{"formula": "RuCrCa2O6", "sg": "C2/m", "xc": "r2SCAN", "mean spins with what they induce (Cr) [μB]": 2.65, "mean spins with what they induce (Ru) [μB]": 2.64}
{"formula": "ZrDy2S5", "sg": "Pnma", "xc": "r2SCAN", "bulk modulus [GPa]": 92}
{"formula": "Y5Sb4S", "sg": "I4/m", "xc": "r2SCAN+rVV10", "shear modulus [GPa]": 44.5, "Young's modulus [GPa]": 110, "Poisson ratio": 0.24, "density [g/cm³]": 5.75, "hydrostatic bulk modulus [GPa]": 70.3, "universal anisotropy index": 0.99}
{"formula": "GaHg2NaCl4", "sg": "P1", "xc": "r2SCAN+rVV10", "hole mass (along a) [m_e]": 0.30, "hole mass (at 16° from the normal to the ac plane) [m_e]": 0.93, "hole mass (normal to the ab plane) [m_e]": 12}
{"formula": "CaCuMg30O32", "sg": "P4/mmm", "xc": "r2SCAN shifted to the HSE06 gap", "refractive index at long wavelengths": 1.65, "electronic permittivity": 2.73, "refractive index at 589 nm": 1.66, "birefringence at long wavelengths": 0.009, "birefringence at 589 nm": 0.011, "Abbe number": 75}
{"formula": "Fe2Ca3Ge3O12 garnet", "xc": "r2SCAN+U", "mean spins with what they induce (Fe) [μB]": 5}
{"formula": "Mn3Cr", "sg": "P-4m2", "xc": "r2SCAN", "mean Bader basin volume (Cr) [Å³]": 14.5, "mean Bader basin volume (Mn) [Å³]": 14.8}
{"formula": "NbIrCuAl", "sg": "F-43m", "xc": "r2SCAN", "electrons per atom (filled shells, Nb 4d)": 4.3, "band centre from the valence band top (filled shells, Nb 4d) [eV]": -3.01, "electrons per atom (filled shells, Ir 5d)": 8.0, "band centre from the valence band top (filled shells, Ir 5d) [eV]": -3.52, "electrons per atom (filled shells, Cu 3d)": 9.7, "band centre from the valence band top (filled shells, Cu 3d) [eV]": -3.16}
{"formula": "VCrS3", "sg": "R-3", "xc": "r2SCAN", "nearest neighbours (Cr–S) [Å]": 2.38, "nearest neighbours (V–S) [Å]": 2.42}
{"formula": "In5As3S3", "sg": "Pmm2", "xc": "r2SCAN+rVV10", "elastic constant (C44) [GPa]": 14.3, "elastic constant (C55) [GPa]": 25.7, "elastic constant (C66) [GPa]": 4.3}
{"formula": "Ni7Y3P4", "sg": "C2/m", "xc": "r2SCAN", "shear modulus [GPa]": 83.7, "Young's modulus [GPa]": 212, "Poisson ratio": 0.26, "density [g/cm³]": 6.81, "hydrostatic bulk modulus [GPa]": 149, "universal anisotropy index": 0.18}
{"formula": "FeGeP6", "sg": "C2/m", "xc": "r2SCAN", "electrons per atom (filled shells, P 3p)": 3.4, "band centre from the Fermi level (filled shells, P 3p) [eV]": -4.95}
{"formula": "Cu2Ni3Ti2", "sg": "C2/m", "xc": "r2SCAN", "quadrupole coupling size (Cu) [MHz]": 6.21, "highest NQR line (Cu) [MHz]": 3.37}
{"formula": "Na5ICl4", "sg": "I4/m", "xc": "r2SCAN+rVV10", "calculated least direct gap with spin-orbit coupling [eV]": 5.00}
{"formula": "C12H11HgI2N3O2", "sg": "P-1", "xc": "r2SCAN+rVV10", "formation energy [eV per atom]": -0.15}
{"formula": "ZnPd8Ca3", "sg": "R3m", "xc": "r2SCAN", "unscreened plasma energy of free electrons [eV]": 3.57, "least unscreened plasma energy over polarisations [eV]": 3.33, "lowest plasmon [eV]": 9.02, "plasmonic quality −ε1/ε2 at 633 nm": 0.43, "sunlight absorbed by an opaque piece [%]": 37, "daylight through a 10 nm film [%]": 30}
{"formula": "YbSrI2F2", "sg": "P4mm", "xc": "r2SCAN+rVV10", "formation energy [eV per atom]": -3.05}
{"formula": "C7H5FO2 (fluorobenzoic acid)", "sg": "P2_1/c", "xc": "r2SCAN+rVV10", "calculated least direct gap [eV]": 3.72}
{"formula": "LaFeBC", "sg": "P4/nmm", "xc": "r2SCAN", "formation energy [eV per atom]": -0.19}
{"formula": "Ca2Ba2Sb2S", "sg": "I4/mmm", "xc": "r2SCAN+rVV10", "elastic constant (C11) [GPa]": 93.9, "elastic constant (C12) [GPa]": 14.5, "elastic constant (C13) [GPa]": 12.2, "elastic constant (C33) [GPa]": 85.7, "elastic constant (C44) [GPa]": 16.7, "elastic constant (C66) [GPa]": 26.6}
{"formula": "C28H16Cd2N4O8", "sg": "P-1", "xc": "r2SCAN+rVV10", "shear modulus [GPa]": 10.0, "Young's modulus [GPa]": 26.8, "Poisson ratio": 0.34, "density [g/cm³]": 2.13, "hydrostatic bulk modulus [GPa]": 12.7, "universal anisotropy index": 13}
{"formula": "YbHf(PO4)2", "sg": "C2/m", "xc": "r2SCAN", "electron mass (at 3° from c) [m_e]": 0.79, "electron mass (along b) [m_e]": 1.0, "electron mass (at 3° from the normal to the bc plane) [m_e]": 2.5}
{"formula": "TiIn2TlI6", "sg": "P1", "xc": "r2SCAN+U+rVV10", "effective density of valence states at 300 K [per cm³]": 1.9e+20, "distance to the next valence band of its spin [eV]": 0.08, "distance to the valence top of the other spin [eV]": 0.12}
{"formula": "HgIn2NpBr6", "sg": "R3", "xc": "r2SCAN+rVV10", "electron mass (in the ab plane) [m_e]": 30}